According to PBE+D3, monoclinic In2Ga2AsP3 [Pm, no. 6] has a ΔH_mix relative to InGaP2 (Pmc21) and InGaAs2 (Pmc21) of 1.471 meV atom⁻¹.